gas-phase reaction Sn(nPr)4 → Sn(nPr)3 + nPr
functional: a collision-limit estimate on PBE0-D3(BJ)
remark: not checked against measurements
log10 of an upper bound on the high-pressure rate constant in s⁻¹ (200 °C): -7.7
log10 of an upper bound on the high-pressure rate constant in s⁻¹ (300 °C): -2.5
log10 of an upper bound on the high-pressure rate constant in s⁻¹ (400 °C): 1.1

gas-phase reaction GeMeCl3 → GeCl3 + Me
functional: a collision-limit estimate on r2SCAN-D4//PBE0-D3(BJ)
remark: not checked against measurements
log10 of an upper bound on the high-pressure rate constant in s⁻¹ (200 °C): -14.6
log10 of an upper bound on the high-pressure rate constant in s⁻¹ (300 °C): -8.9
log10 of an upper bound on the high-pressure rate constant in s⁻¹ (400 °C): -4.8

the gas-phase reaction [InMe]2 → 2 InMe
functional: a collision-limit estimate on ωB97M-V//PBE0-D3(BJ)
remark: not checked against measurements; at the collision or kT/h limit
log10 of an upper bound on the high-pressure rate constant in s⁻¹ (200 °C): 13.0
log10 of an upper bound on the high-pressure rate constant in s⁻¹ (300 °C): 13.1
log10 of an upper bound on the high-pressure rate constant in s⁻¹ (400 °C): 13.1

gas-phase reaction Pb(NEt2)4 → Pb(NEt2)3 + NEt2
functional: a collision-limit estimate on r2SCAN-D4//PBE0-D3(BJ)
remark: not checked against measurements; at the collision or kT/h limit
log10 of an upper bound on the high-pressure rate constant in s⁻¹ (200 °C): 13.0
log10 of an upper bound on the high-pressure rate constant in s⁻¹ (300 °C): 13.1
log10 of an upper bound on the high-pressure rate constant in s⁻¹ (400 °C): 13.1